First-principles data

We ran r2SCAN+D3(BJ) on monoclinic Bi3SbSe2Te4 (Pm, #6) and found that its directionally averaged hole effective mass (harmonic mean) is 0.168 m₀ and its formation energy referenced to the R-3m phases of Sb2SeTe2 and Bi2SeTe2 is 1.944 meV per atom.
When a Ge_Nb^{×} center in rhombohedral Nb2Mn3Ge (R-3m, #166) (24-site supercell) is calculated with HSE06, the electronic DOS in a window of about ±0.4 eV centered on the Fermi energy is 0.566 states/eV per atom, the spin polarisation of the electronic states near the Fermi level is 17.85 % and the highest spin moment of any atom is 3.560 Bohr magnetons.
We ran GGA-PBEsol on tetragonal Rb2ZrCl4Br2 (I4/m, #87) (remark: doubtful) and found that its directionally averaged hole effective mass (harmonic mean) is 1.909 m₀.
We ran optPBE-vdW on a (100) slab of tetragonal La2RuZn4 (P4/nmm, #129) (10.6 Å slab) and found that its electronic DOS in a window of about ±0.2 eV centered on the Fermi energy is 0.543 states/eV per atom.
We ran HSE06 on Se substituting for Mg in Mg2C (Fm-3m) (3.85% Se) (remark: doubtful: the cell's symmetry or starting geometry may have kept it from a lower structure) and found that its computed largest gap near E_F is 1.310 eV and its computed occupied-unoccupied gap is 1.310 eV.
When a Va_Rh^{×} center (5-fold site) in tetragonal Ca2Rh3PtSn4 (P-4m2, #115) (30-site supercell) is calculated with SCAN, the electronic DOS in a window of about ±0.4 eV centered on the Fermi energy is 0.517 states/eV per atom.
When a (010) slab of monoclinic Ba7Sb4O (C2/m, #12) (8.5 Å slab) is calculated with HLE16, the EA is 2.25 eV.
We ran GGA-PBEsol on cubic Ti2FeIr (Fm-3m, #225) and found that its cell length a is 6.031 Å, its ρ is 10.41 g/cc, its avg. NN distance r_NN is 2.611 Å and its smallest interatomic separation is 2.611 Å.
When a Va_Y^{×} center (next to 7 Au, 1 Sn and 6 Y) in orthorhombic Y6Au5Sn (Cmmm, #65) (36-site supercell) is calculated with HSE06, the electronic DOS in a window of about ±0.4 eV centered on the Fermi energy is 0.472 states/eV per atom.
We ran GGA-PBEsol on a (111) slab of cubic Pd6BBi2 (Fm-3m, #225) (4.8 Å slab) and found that its surface energy σ is 0.94 J/m^2.
When trigonal RbNiInCl6 (P312, #149) is calculated with r2SCAN+rVV10, the highest spin moment of any atom is 1.628 Bohr magnetons.
When Fe substituting for Ge in beta-MoGe2 (I4/mmm) (1 in 18) is calculated with r2SCAN+rVV10, the substitution energy E_sub is 1.18 eV.
When the (100) surface of Pb4CdS3Se2 (I4mm) (4.2 Å film) is calculated with r²SCAN, the surface energy σ is 0.21 J/m^2.
When a (001) slab of tetragonal UMn4P2 (P4_2/mnm, #136) (7.1 Å slab) is calculated with MACE-MPA-0 (machine-learned potential), the surface energy σ is 2.06 J/m^2.
We ran PET-OMAD-S (machine-learned potential) on monoclinic ZnInGa (C2/m, #12) and found that its formation energy per atom is 0.03 eV/atom.
We ran WC on a neutral O interstitial in BaCaLa2Rh (P4/mmm) (30-atom cell) and found that its electronic DOS in a window of about ±0.4 eV centered on the Fermi energy is 1.060 states/eV per atom.
We ran r2SCAN+D3(BJ) on CuAlTe2 (Pm) and found that its atomic volume is 26.2 Å^3/atom.
When a Va_Cl^{×} center (6-fold site) in tetragonal Cs3CdCl5 (I4/mcm, #140) (36 atoms per supercell, pure elements as reference) is calculated with GGA-PBEsol, the defect formation energy is 3.21 eV.
When the (110) surface of Nb2VAu (P4/mmm) (4.6 Å film) is calculated with MGGAC, the electronic DOS in a window of about ±0.2 eV centered on the Fermi energy is 0.874 states/eV per atom.
We ran HSE06 on orthorhombic AgInSbS4 (Imma, #74) and found that its computed bandgap is 0.00 eV.
We ran GGA-PBEsol on a N_S center in rhombohedral LaCu3S3 (R-3, #148) (1/12 substitution) and found that its substitution energy E_sub is 2.66 eV.
When a Zn_Hg center in orthorhombic BaHg2 (Imma, #74) (1/16 substitution) is calculated with r²SCAN, the substitution energy E_sub is 0.58 eV.
When a (10-10) slab of hexagonal CdTe (4.0 Å slab) is calculated with LDA (remark: doubtful: it includes the strain energy of another functional's geometry), the surface energy σ is 0.28 J/m^2.
When Re substituting for Y in 2H-YCuO2 (P63/mmc) (1 in 8) is calculated with GGA-PBEsol (remark: doubtful), the highest spin moment of any atom is 1.071 Bohr magnetons.
When tetragonal Ta2Al (I4/mcm, #140) is calculated with GGA-PBEsol, the electronic DOS in a window of about ±0.2 eV centered on the Fermi energy is 0.571 states/eV per atom.
When a (110) slab of γ-CuI (8.4 Å slab) is calculated with HSE06, the computed minimum direct band gap is 3.047 eV. When bulk CuI (γ, zincblende, F-43m) is measured, the band gap is 3.12 eV (0 K, direct).
When rhombohedral Au3TaSe3S (R3m, #160) is calculated with HSE06, the K_0 is 32 GPa.
When monoclinic SrCa2YSe4 (P2/m, #10) is calculated with rSCAN, the electronic DOS in a window of about ±0.4 eV centered on the Fermi energy is 0.271 states/eV per atom.
When a (100) slab of tetragonal HfNbAu (P4/nmm, #129) (5.1 Å slab) is calculated with HSE06, the electronic DOS in a window of about ±0.2 eV centered on the Fermi energy is 0.571 states/eV per atom.
We ran r²SCAN on monoclinic Ti5C3Si2 (C2/m, #12) and found that its electronic DOS in a window of about ±0.4 eV centered on the Fermi energy is 0.332 states/eV per atom.
We ran HSE06 on the (110) surface of Rb2KOCl (Cmcm) (15.8 Å film) and found that its E_vac − E_VBM is 2.68 eV.
When a Va_C^{×} center in tetragonal CSi7 (P-4m2, #115) (C-rich environment, 32 atoms per supercell) is calculated with optB88-vdW (remark: doubtful: it includes the strain energy of another functional's geometry), the defect formation energy is 0.81 eV.